We ran harmonic transition-state theory on r2SCAN+rVV10//rev-vdW-DF2 on the reaction AlH3(N(CH3)3)* → AlH2(N(CH3)3)* + H* on Al-terminated θ-CuAl2(001) precovered with 2.2 hfac per nm² (1.83 nm² cell, hfac: hexafluoroacetylacetonate) (remark: the same calculation in rev-vdW-DF2 missed its lab check on clean surfaces' barriers; the layer has a lower arrangement that the search missed; counts from the reactant's rearranged layer; the top may be too high, as its layer is in a higher form than the reactant's; the search may have missed a lower arrangement of the layer; may be too fast, as any rise to the separated fragments isn't counted) and found that its decadic logarithm of the reactive sticking coefficient at 300 °C in the absence of blocking by the layer is 0.0.
When HCHO* dissociation to CH2* + O* on CH2CHCH2/Ir(111) with 2.9 CH2CHCH2 species/nm² (supercell area of 1.03 nm²) is calculated with harmonic transition-state theory on RPBE//rev-vdW-DF2 (remark: any barrier to entering the layer is left out), the decadic logarithm of the reactive sticking coefficient at 300 °C in the absence of blocking by the layer is -14.6.
When the reaction Rh(cod)(Cp)* → Rh(cyclo[CH2CH2CHCHCH2CHCHCH])(Cp)* + H* on Rh(211) precovered with 1.1 (Cp) per nm² (1.78 nm² cell, cod: 1,5-cyclooctadiene) is calculated with harmonic transition-state theory on optB88-vdW//rev-vdW-DF2 (remark: the same calculation in rev-vdW-DF2 missed its lab check on clean surfaces' barriers; may be too fast, as any rise to the separated fragments isn't counted), the decadic logarithm of the reactive sticking coefficient at 300 °C in the absence of blocking by the layer is 0.0.
When CH3OH* → CH3O* + H* on Mo(321) precovered with 7.2 Cl/nm² (supercell area of 1.11 nm²) is calculated with harmonic transition-state theory on r2SCAN+rVV10//rev-vdW-DF2 (remark: the same calculation in rev-vdW-DF2 missed its lab check on clean surfaces' barriers; any barrier to entering the layer is left out), the decadic logarithm of the reactive sticking coefficient at 300 °C in the absence of blocking by the layer is 0.0.